{"compound": "Rh2CoAl3", "space_group": "P4/mmm", "system": "neutral V_Al defect (14-fold site), supercell of 24 atoms", "method": "PBEsol+DMFT", "largest lasting moment of a d shell in the paramagnet [μB]": 0.113, "largest instantaneous moment of a d shell [μB]": 1.364}
{"compound": "AgGa2Se4", "space_group": "P-42m", "method": "optB88-vdW", "density of states within about 0.4 eV of the Fermi level [states/eV per atom]": 0.426}
{"compound": "Fr2Ga3", "space_group": "Fmmm", "method": "mBEEF", "calculated gap between filled and empty levels [eV]": 0.017}
{"compound": "Ag5Al3", "space_group": "R3m", "system": "(11-20) slab, 5.8 Å thick layer", "method": "HISS", "density of states within about 0.2 eV of the Fermi level [states/eV per atom]": 0.209}
{"compound": "Sr2Au4Al3Ge", "space_group": "P-4m2", "system": "Si_Ge defect, 1 of 4 replaced", "method": "r²SCAN", "lattice constant a [Å]": 4.500, "lattice constant c [Å]": 10.46, "mean distance from the doped site to its 4 nearest neighbours [Å]": 2.558, "change in volume per atom [%]": -0.531}
{"compound": "B3P2As", "space_group": "P3m1", "system": "neutral P vacancy (site 1 of 2), 24-atom cell", "method": "evGW0@r2SCAN", "remark": "doubtful: the cell, or its vacuum, may be too small for this result", "calculated widest gap near the Fermi level [eV]": 1.532, "calculated gap between filled and empty levels [eV]": 1.532}
{"compound": "Sr2NiCu", "space_group": "R3m", "system": "(11-20) surface, 6.2 Å film", "method": "WC", "calculated band gap [eV]": 0.00}
{"compound": "BeZn4Se3Te2", "space_group": "Imm2", "system": "(1 0 0) slab, 4.0 Å thick layer", "method": "LDA", "remark": "doubtful: it includes the strain energy of another functional's geometry", "surface energy [J/m2]": 0.40}
{"compound": "SnC7", "space_group": "P-43m", "method": "LDA", "mean electron effective mass [m_e]": 0.48}
{"compound": "Mn3FeAl4", "space_group": "P4/mmm", "system": "neutral V_Mn defect (next to 8 Al and 6 Mn), supercell of 32 atoms", "method": "vdW-DF2", "density of states within about 0.4 eV of the Fermi level [states/eV per atom]": 0.806, "spin polarisation near the Fermi level [%]": -40.85, "net spin moment of the cell [μB]": 23.21, "largest spin moment on one atom [μB]": 2.285}
{"compound": "CsZnInCl6", "space_group": "P312", "system": "neutral F interstitial, 27-atom cell", "method": "GGA-PBEsol", "largest shift of a host atom [Å]": 4.067}
{"compound": "AgMnSe2", "space_group": "P-3m1", "system": "(10-10) surface, 9.8 Å film", "method": "r2SCAN+rVV10", "net magnetic moment [μB/atom]": 1.00}
{"compound": "MgAgSn", "space_group": "I4/mmm", "system": "(1 1 0) slab, 4.5 Å thick layer", "method": "N12", "remark": "doubtful: it includes the strain energy of another functional's geometry", "surface energy [J/m2]": 0.67}
{"compound": "Zn2Cr3AlSe8", "space_group": "R-3m", "system": "neutral Zn vacancy, 28-atom cell, from the pure elements", "method": "MACE-MPA-0 (machine-learned potential)", "formation energy [eV]": 1.51}
{"compound": "In2Al3P5", "space_group": "Cm", "system": "neutral In_P defect (site 5 of 5), 30 atoms per supercell, pure elements as reference", "method": "PET-OMat-S+D3(BJ) (machine-learned potential)", "formation energy [eV]": 3.78}
{"compound": "Cd2Zn2Hg2S3Se3", "space_group": "Cm", "method": "SOGGA11-X", "median energy of the optical transitions [eV]": 8.105}
{"compound": "Mo2IrNiGe2", "space_group": "P-4m2", "system": "(0 0 1) slab, 18.9 Å thick layer", "method": "HSEsol", "calculated band gap [eV]": 0.00}
{"compound": "Mo12Co3Ir", "space_group": "Fm-3", "method": "PBEsol+DMFT", "largest lasting moment of a d shell in the paramagnet [μB]": 0.622, "largest instantaneous moment of a d shell [μB]": 1.768, "mass enhancement of the quasiparticles": 1.422}
{"compound": "Mg3Zn4S5Se2", "space_group": "R3m", "system": "Br substituting for Se (next to 4 Mg), 1 in 6", "method": "HSE06", "calculated gap between filled and empty levels [eV]": 0.000}
{"compound": "VCo2Pt", "space_group": "P4/mmm", "method": "GGA-PBEsol", "density of states within about 0.4 eV of the Fermi level [states/eV per atom]": 0.924, "spin polarisation near the Fermi level [%]": -20.44, "largest spin moment on one atom [μB]": 0.622}
{"compound": "Ag3SbF12", "space_group": "P-1", "method": "GGA-PBEsol", "calculated widest gap near the Fermi level [eV]": 1.118, "calculated gap between filled and empty levels [eV]": 0.000}
{"compound": "Ru4FeIr4", "space_group": "I4/mmm", "system": "(1 0 1) slab, 6.8 Å thick layer", "method": "r²SCAN", "net magnetic moment [μB/atom]": 0.42}
{"compound": "BeSe", "space_group": "P-3m1", "method": "rev-vdW-DF2", "hole mass (harmonic mean over directions) [m_e]": 0.471, "shear modulus (Hill average) [GPa]": 20.67, "Young's modulus (Hill average) [GPa]": 52.09, "elastic constant C11 [GPa]": 135.3, "elastic constant C12 [GPa]": 35.82, "elastic constant C13 [GPa]": 5.19}
{"compound": "CuSbSnS4", "space_group": "Imma", "system": "neutral S interstitial, 28-atom cell", "method": "r²SCAN", "largest shift of a host atom [Å]": 1.329}